| formula | theory | remark | result |
|---|---|---|---|
| non-crystalline Ta27.4Zn2.1O70.5 | r2SCAN+rVV10 | a learned potential made the glass | ρ 7.553 g/cm3; elastic modulus 93.8 GPa; average number of nearest neighbors per cation 5.68; average distance between bonded atoms 1.969 Å; E_form -2.96 eV per atom |
| non-crystalline La14.3Si12.1Hf9.3O64.3 | r2SCAN | a learned potential made the glass | static k value 15.0 |
| non-crystalline Sr22.2Si16.5Al2.5O58.8 | HSE06 | a learned potential made the glass | calculated band gap (tail states included) 5.16 eV |
| non-crystalline Al19.5La10.2Sc4.7Si4.7O60.9 | r2SCAN | a learned potential made the glass | E_form -3.341 eV per atom |
| amorphous Si69H22N9 at 2.004 g/cm³ | r2SCAN+rVV10 | a learned potential made the glass | elastic modulus 78.8 GPa; mean coordination number ⟨r⟩ 3.85; average distance between bonded atoms 2.264 Å; E_form 0.0564 eV per atom; calculated pressure -1.6 GPa |
| non-crystalline Si17.1Y10.9Mg7.8Ta3.1O50.7N10.4 | r2SCAN | a learned potential made the glass | calculated band gap (tail states included) 3.64 eV |
| a-Al0.54Hf0.46O0.794N0.624 | r2SCAN with HSE06's shift | a learned potential made the glass | calculated Eg (Tauc) 3.75 eV; index of refraction at 633 nm 2.169 |
| amorphous Si52Ca36B12 oxynitride with 42% N | r2SCAN | a learned potential made the glass | static k value 9.54 |
| non-crystalline Al18.5Si15.2La3.3O63 | r2SCAN | a learned potential made the glass | E_form -3.089 eV per atom |
| non-crystalline Si26.1Al6.4Mg5.6B4.7O22.3N34.9 | r2SCAN | a learned potential made the glass | static k value 7.31 |
| amorphous Nb43Ta30Ti27 oxide | r2SCAN with HSE06's shift | a learned potential made the glass | calculated Eg (Tauc) 4.26 eV; index of refraction at 633 nm 2.189 |
| amorphous Hf60Ti40 oxide | r2SCAN | a learned potential made the glass | static k value 20.8 |
| amorphous Ge32Te68 | r2SCAN+rVV10 | a learned potential made the glass | ρ 5.458 g/cm3; elastic modulus 22.0 GPa; mean coordination number ⟨r⟩ 2.74; average distance between bonded atoms 2.696 Å; E_form 0.0617 eV per atom |
| non-crystalline Si0.375C0.625:H (28 at.% H, mass density 2.353 g cm⁻³) | r2SCAN+rVV10 | a learned potential made the glass | elastic modulus 193 GPa; average distance between bonded atoms 1.843 Å; E_form 0.129 eV per atom; calculated pressure -0.67 GPa |
| non-crystalline IZO (Zn:In = 53:47) | r2SCAN with HSE06's shift | a learned potential made the glass | index of refraction at 633 nm 2.167 |
| non-crystalline Hf24.5Al7.3Ti2.8O65.5 | r2SCAN+rVV10 | a learned potential made the glass | ρ 7.936 g/cm3; elastic modulus 142 GPa; average number of nearest neighbors per cation 5.89; average distance between bonded atoms 2.037 Å; E_form -3.59 eV per atom |
| amorphous Si63Al23Ca14 oxynitride with 17% N | r2SCAN | a learned potential made the glass | static k value 6.82 |
| non-crystalline Si14Hf10.7Ge8.7O66.7 | r2SCAN | a learned potential made the glass | static k value 7.03 |
| non-crystalline germanium-tellurium-selenium (35 at.% Ge, 20 at.% Te and 45 at.% Se) | r2SCAN with HSE06's shift | a learned potential made the glass | index of refraction at 1550 nm 3.090 |
| non-crystalline germanium-silicon-phosphorus-tellurium (32 at.% Ge, 10 at.% Si, 14 at.% P and 44 at.% Te) | r2SCAN with HSE06's shift | a learned potential made the glass; this method failed a lab check: Tauc gap, between like materials | calculated Eg (Tauc) 0.589 eV |
| non-crystalline Hf29Si5.7Zr3O36.1N26.2 | r2SCAN with HSE06's shift | a learned potential made the glass | calculated Eg (Tauc) 3.43 eV; index of refraction at 633 nm 2.340 |
| non-crystalline Hf9Zr8.7Si8.1Ta6.5O67.7 | r2SCAN with HSE06's shift | a learned potential made the glass | calculated Eg (Tauc) 5.14 eV; index of refraction at 633 nm 1.958 |
| non-crystalline Al23.4Ca20.8O55.8 | r2SCAN | a learned potential made the glass | static k value 9.80 |
| non-crystalline Si22.9La14.6O51.8N10.6 | r2SCAN | a learned potential made the glass | static k value 12.8 |
| non-crystalline Zr17.8La13.5Si4.3O64.4 | r2SCAN+rVV10 | a learned potential made the glass | ρ 5.491 g/cm3; elastic modulus 110 GPa; average number of nearest neighbors per cation 6.40; average distance between bonded atoms 2.260 Å; E_form -3.64 eV per atom |
| non-crystalline Hf14.2Al13.8Zr11.4O37.5N23 | r2SCAN | a learned potential made the glass | static k value 19.8 |
| non-crystalline Ge22.7Ti10.7O66.7 | r2SCAN | a learned potential made the glass | static k value 9.07 |
| non-crystalline Ta17.7Al7.2Hf4.3Mg3.6O67.2 | r2SCAN | a learned potential made the glass | static k value 15.0 |
| non-crystalline germanium-phosphorus-selenium-sulfur (36 at.% Ge, 7 at.% P, 51 at.% Se and 6 at.% S) | r2SCAN with HSE06's shift | a learned potential made the glass; this method failed a lab check: Tauc gap, between like materials | calculated Eg (Tauc) 1.35 eV |
| amorphous Zr61Hf39 oxynitride with 50% N | r2SCAN | a learned potential made the glass | static k value 27.1 |
| non-crystalline ITZO (Zn:In:Sn = 45:34:21) | r2SCAN | a learned potential made the glass | static k value 15.0 |
| non-crystalline Si17.3Ge10Al7.3O65.5 | r2SCAN with HSE06's shift | a learned potential made the glass | calculated Eg (Tauc) 5.47 eV; index of refraction at 633 nm 1.532 |